Crystal, System, Functional, Remark, Energy change on dissociation at 0 K [eV]
gas-phase dissociation Hf(NMe2)3(OAc)⁻ → Hf(NMe2)3⁻ + OAc, -, ωB97M-V//ωB97X-D3(BJ), not checked against measurements; the ion is at best metastable, 5.68
gas-phase dissociation ScPhCl2⁻ (rearranged) → ScPhCl⁻ (rearranged) + Cl, -, ωB97M-V//ωB97X-D3(BJ), not checked against measurements; spin-contaminated, 5.72
gas-phase dissociation AlCl2(NMe2)⁺ → AlCl2 + NMe2⁺ (rearranged), -, ωB97M-V//ωB97X-D3(BJ), not checked against measurements, 1.39
gas-phase dissociation HfF2(NMe2)⁺ → HfF2 + NMe2⁺ (rearranged), -, ωB97M-V//ωB97X-D3(BJ), not checked against measurements; the spin-orbit correction may lower a closed shell slightly too much, 2.75
gas-phase dissociation MgCp(OSiMe3)⁺ (rearranged) → Mg(OSiMe3) + Cp⁺, -, ωB97M-V//ωB97X-D3(BJ), not checked against measurements, 3.37
gas-phase dissociation Sn(Me-amd)2⁺ → Sn(Me-amd)⁺ + Me-amd, "Me-amd: N,N'-dimethylacetamidinato", ωB97M-V//ωB97X-D3(BJ), not checked against measurements, 2.10
the gas-phase dissociation Cr(C6H6)(CO)2⁺ → Cr(CO)2⁺ + C6H6, -, ωB97M-V//ωB97X-D3(BJ), not checked against measurements, 1.43
gas-phase dissociation Mn(iPr-amd)2⁺ → Mn(iPr-amd) + iPr-amd⁺ (rearranged), "iPr-amd: N,N'-diisopropylacetamidinato", ωB97M-V//ωB97X-D3(BJ), not checked against measurements, 3.57
gas-phase dissociation LaH(iPr)2⁻ (rearranged) → La(iPr)2⁻ + H, -, ωB97M-V//ωB97X-D3(BJ), not checked against measurements, 2.86
the gas-phase dissociation YH(NMe2)2⁺ → YH(NMe2) + NMe2⁺ (rearranged), -, ωB97M-V//ωB97X-D3(BJ), not checked against measurements, 2.26
the gas-phase dissociation SbMe2(NEtMe)⁺ → SbMe2 + NEtMe⁺ (rearranged), -, ωB97M-V//ωB97X-D3(BJ), not checked against measurements, 0.21
the gas-phase dissociation Pt(MeCp)HMe2⁻ (rearranged) → Pt(MeCp)HMe + CH3⁻, -, ωB97M-V//ωB97X-D3(BJ), not checked against measurements, 2.38
gas-phase dissociation YCp2(SiH3)⁺ (rearranged) → YCp2⁺ + SiH3, -, ωB97M-V//ωB97X-D3(BJ), not checked against measurements, 0.58
gas-phase dissociation YCp2Br⁺ → YCp2 + Br⁺, -, ωB97M-V//ωB97X-D3(BJ), not checked against measurements, 8.45
gas-phase dissociation YH(NEtMe)2⁻ → Y(NEtMe)2⁻ + H, -, ωB97M-V//ωB97X-D3(BJ), not checked against measurements, 2.81
the gas-phase dissociation Cu(nacnac)(PF3)⁻ → Cu(nacnac) + PF3⁻, "nacnac: N,N'-dimethyl-2,4-pentanediiminato", ωB97M-V//ωB97X-D3(BJ), not checked against measurements, 1.58